Simulation summary

Calculations on H₂GaBr₅ (space group P1) with r2SCAN+D3(BJ) yield a volume of 27.4 Å^3/atom.
Calculations on Fr₂Cs₂CuBr₃ (space group Cmmm) with DFT-r2SCAN yield a me* of 0.56 mₑ.
Calculations on Y₂ZrAs₃ (space group I4/mmm) with MACE-MPA-0 (machine-learned potential) yield an isotropic shear modulus μ (Hill approximation) of 59.13 GPa, a Young's modulus (Voigt–Reuss–Hill average) of 145.0 GPa, an elastic stiffness coefficient c11 of 157.6 GPa, an elastic stiffness coefficient c12 of 74.91 GPa, an elastic stiffness coefficient c13 of 28.49 GPa and an elastic stiffness coefficient c33 of 213.8 GPa.
With DFT-r2SCAN, we obtain for CaRhCoP2 (space group I-4m2) an E_f of -0.94 eV/atom.
With DFT-r2SCAN, we obtain for MgCdHg3S5 (space group R3m) a frequency of the lowest Γ-point optical mode (negative values denote imaginary frequencies) of 19.42 cm^-1.
With SevenNet-l3i5 (machine-learned potential), we obtain for YCrSi (space group P4/nmm) (remark: not the ground state) a frequency of the lowest Γ-point optical mode (negative values denote imaginary frequencies) of 30.64 cm^-1.
Calculations on In₂GaAlSb₄ (space group Pm) with DFT-HSE06 (remark: doubtful: it includes the strain energy of another functional's geometry) yield an E_f of -0.23 eV/atom.
Calculations on Ta₂W₃Mn (space group R-3m) (constrained to the Ta₂V₃Mn lattice) with MACE-MPA-0 (machine-learned potential) yield a frequency of the lowest Γ-point optical mode (negative values denote imaginary frequencies) of 93.19 cm^-1.
With DFT-r2SCAN, we obtain for Hf₂AuNi (space group Amm2) a density of electronic states g(E) within roughly 0.2 eV on either side of the Fermi level of 0.765 states/eV per atom, an average Fermi velocity of 2.954 10⁵ m/s, a direction-averaged ωp of 3.524 eV and a direction-averaged ρλ of 14.39 10⁻¹⁶ Ω m².
Calculations on PbMg₂SeTe₂ (space group Cm) with DFT-r2SCAN yield a ρ_calc of 4.692 g/cm^3, an avg. NN distance rNN of 2.724 Å, a cell length a of 15.39 Å, a unit-cell edge length b of 4.460 Å, a cell parameter along the c axis of 6.484 Å and a conventional unit cell angle β of 110.2 °.
With HSEsol, we obtain for MnIr8 (space group I4/mmm) a calculated electronic band gap of 0.00 eV.
Calculations on CaPdAs (space group P-6m2) with DFT-PBEsol yield a calculated electronic band gap of 0.00 eV.